Simulation summary

BH2Br on Mo(110) | rev-vdW-DF2 (remark: this method missed its lab check on binding energies; some starts fell apart, so it may be short-lived) | harmonic free energy of adsorption at 10 Pa and 200 °C: -1.66 eV | harmonic free energy of adsorption at 10 Pa and 300 °C: -1.40 eV | harmonic free energy of adsorption at 10 Pa and 400 °C: -1.14 eV